{"formula": "Mg3ZnO4", "sg": "P4/mmm", "case": "at 2.5 GPa", "xc": "PBE+D3", "volume [Å³/atom]": 9.4}
{"formula": "Pb2TiNbO6", "sg": "P4/mmm", "xc": "r²SCAN", "density of states within about 0.2 eV of the Fermi level [states/eV per atom]": 0.223}